DFT results

Li2Zn3Al (R-3m) by vdW-DF → N(E) within ~0.4 eV of EF 0.264 states/eV per atom
monoclinic FePt2Zr (C2/m, monoclinic) by r²SCAN → N(E) within ~0.4 eV of EF 0.473 states/eV per atom, spin polarization around the Fermi energy -54.85 %, maximum zone-centre vibrational frequency of the computational cell 222.1 cm-1, maximum spin magnetic moment on a single atom 2.707 μ_B